Computed values

B2GP-PLYP-D3(BJ)//ωB97X-D3(BJ) gives the dissociation of ZrF(OH)2 into Zr(OH)2 and F in the gas phase (remark: not checked against measurements; a ground state's spin is unsure) a bond dissociation energy at 0 K of 6.97 eV. CCSD(T)//ωB97X-D3(BJ) gives the dissociation of AlHBr2 into AlHBr and Br in the gas phase (remark: not checked against measurements) a bond dissociation energy at 0 K of 4.32 eV. CCSD(T)//ωB97X-D3(BJ) gives the gas-phase dissociation PH2(NMe2) → PH(NMe2) + H (remark: not checked against measurements) a bond dissociation energy at 0 K of 3.14 eV. r2SCAN-D4//ωB97X-D3(BJ) gives the gas-phase dissociation MoCl3(PMe3)2 → MoCl3(PMe3) + PMe3 (remark: not checked against measurements; a ground state's spin is unsure) a bond dissociation energy at 0 K of 1.47 eV. PBE0-D3(BJ)//ωB97X-D3(BJ) gives the dissociation of MoOCl(NH2) into MoCl(NH2) and O in the gas phase (remark: not checked against measurements; a ground state's spin is unsure) a bond dissociation energy at 0 K of 6.30 eV. B2GP-PLYP-D3(BJ)//ωB97X-D3(BJ) gives the gas-phase dissociation SiOCl(OH) → SiCl(OH) + O (remark: not checked against measurements) a bond dissociation energy at 0 K of 5.54 eV. ωB97M-V//ωB97X-D3(BJ) predicts that the gas-phase dissociation HfCl(NH2) → HfCl + NH2 (remark: not checked against measurements; the spin-orbit correction may lower a closed shell slightly too much) has a bond dissociation energy at 0 K of 4.54 eV. CCSD(T)//ωB97X-D3(BJ) gives bond scission in a free Li(O2CH) molecule yielding Li and O2CH (remark: not checked against measurements) a bond dissociation energy at 0 K of 5.46 eV. r2SCAN-D4//ωB97X-D3(BJ) predicts that the gas-phase dissociation GaPhCl2 → GaCl2 + Ph (remark: not checked against measurements) has a bond dissociation energy at 0 K of 3.41 eV. r2SCAN-D4//ωB97X-D3(BJ) gives the gas-phase dissociation Si(OH)3(OEt) → Si(OH)3 + OEt (remark: not checked against measurements; a structure keeps a stray imaginary mode) a bond dissociation energy at 0 K of 4.92 eV. PBE0-D3(BJ)//ωB97X-D3(BJ) gives the gas-phase dissociation MoO2(NMe2)2 → MoO2(NMe2) + NMe2 (remark: not checked against measurements) a bond dissociation energy at 0 K of 3.29 eV. PBE0-D3(BJ)//ωB97X-D3(BJ) gives the gas-phase dissociation Zr(NMe2)(OH)2 → Zr(OH)2 + NMe2 (remark: not checked against measurements; a ground state's spin is unsure) a bond dissociation energy at 0 K of 3.93 eV. ωB97M-V//ωB97X-D3(BJ) predicts that the gas-phase dissociation InMe(OiPr) → In(OiPr) + CH3 (remark: not checked against measurements) has a bond dissociation energy at 0 K of 0.67 eV. B2GP-PLYP-D3(BJ)//ωB97X-D3(BJ) predicts that the loss of CF3 from CF3CH2OCF2CHF2 to give CHF2CF2OCH2 in the gas phase (parent molecule: 1,1,2,2-tetrafluoroethyl 2,2,2-trifluoroethyl ether) (remark: not checked against measurements) has a bond dissociation energy at 0 K of 3.97 eV. ωB97M-V//ωB97X-D3(BJ) predicts that the dissociation of NiCl(NH2) into Ni(NH2) and Cl in the gas phase (remark: not checked against measurements) has a bond dissociation energy at 0 K of 4.20 eV. B2GP-PLYP-D3(BJ)//ωB97X-D3(BJ) predicts that the gas-phase dissociation NsBu2 → CH3CH2CH(CH3)N + CH3CHCH2CH3 (parent molecule: di-sec-butylaminyl radical) (remark: not checked against measurements) has a bond dissociation energy at 0 K of 3.09 eV. r2SCAN-D4//ωB97X-D3(BJ) gives the gas-phase dissociation Ti(SiH3)Cl3 → Ti(SiH3)Cl2 + Cl (remark: not checked against measurements) a bond dissociation energy at 0 K of 4.54 eV. r2SCAN-D4//ωB97X-D3(BJ) gives the loss of PH3 from Co(CO)2(NO)(PH3) to give Co(CO)2(NO) in the gas phase (remark: not checked against measurements) a bond dissociation energy at 0 K of 1.58 eV. CCSD(T)//ωB97X-D3(BJ) gives the dissociation of IrO2H2 into IrO2H and H in the gas phase (remark: not checked against measurements; some of this molecule's thresholds have a large triples correction) a bond dissociation energy at 0 K of 1.68 eV. r2SCAN-D4//ωB97X-D3(BJ) gives the dissociation of PtI3 into PtI2 and I in the gas phase (remark: not checked against measurements; includes a large, rough spin-orbit shift) a bond dissociation energy at 0 K of 1.43 eV. ωB97M-V//ωB97X-D3(BJ) gives the gas-phase dissociation Ge(OMe) → Ge + OCH3 (remark: not checked against measurements; an atom's spin-orbit lowering may be too small) a bond dissociation energy at 0 K of 3.62 eV. CCSD(T)//ωB97X-D3(BJ) predicts that the dissociation of WO2H2 into W(O)H2 and O in the gas phase (remark: not checked against measurements; some of this molecule's thresholds have a large triples correction) has a bond dissociation energy at 0 K of 7.53 eV. CCSD(T)//ωB97X-D3(BJ) gives the gas-phase dissociation WCl2 → WCl + Cl (remark: not checked against measurements; a ground state's spin is unsure) a bond dissociation energy at 0 K of 4.48 eV. r2SCAN-D4//ωB97X-D3(BJ) gives the loss of NO from Co(CO)2(NO) to give Co(CO)2 in the gas phase (remark: not checked against measurements; the double hybrid and the other functionals disagree) a bond dissociation energy at 0 K of 2.44 eV. PBE0-D3(BJ)//ωB97X-D3(BJ) predicts that the gas-phase dissociation BCl3(PMe3) → BCl3 + PMe3 (remark: not checked against measurements) has a bond dissociation energy at 0 K of 1.41 eV. CCSD(T)//ωB97X-D3(BJ) predicts that the gas-phase dissociation SbHMe2 → SbMe2 + H (remark: not checked against measurements) has a bond dissociation energy at 0 K of 2.80 eV. r2SCAN-D4//ωB97X-D3(BJ) predicts that the gas-phase dissociation SiH3(hmds) → SiH2(hmds) + H (hmds: bis(trimethylsilyl)amido) (remark: not checked against measurements) has a bond dissociation energy at 0 K of 3.65 eV. ωB97M-V//ωB97X-D3(BJ) gives the gas-phase dissociation SiMe2F → SiMeF + CH3 (remark: not checked against measurements) a bond dissociation energy at 0 K of 2.22 eV. PBE0-D3(BJ)//ωB97X-D3(BJ) gives the gas-phase dissociation PCl2(OtBu) → PCl(OtBu) + Cl (remark: not checked against measurements) a bond dissociation energy at 0 K of 3.43 eV. B2GP-PLYP-D3(BJ)//ωB97X-D3(BJ) gives the gas-phase dissociation LuMe3 → LuMe2 + CH3 (remark: not checked against measurements) a bond dissociation energy at 0 K of 2.74 eV. CCSD(T)//ωB97X-D3(BJ) gives the loss of CF3 from SeH(CF3) to give SeH in the gas phase (remark: not checked against measurements) a bond dissociation energy at 0 K of 2.71 eV. ωB97M-V//ωB97X-D3(BJ) gives the gas-phase dissociation MoCl3(NH2) → MoCl2(NH2) + Cl (remark: not checked against measurements) a bond dissociation energy at 0 K of 3.31 eV.